Calculated properties

PBE+D3 run on Hg2SeTe [P-4m2, No. 115], on the lattice of Cd2SeTe finished: calculated band gap = 0.00 eV
r2SCAN+D3(BJ) run on In2TeSe [Cm, No. 8] finished: calculated band gap = 0.71 eV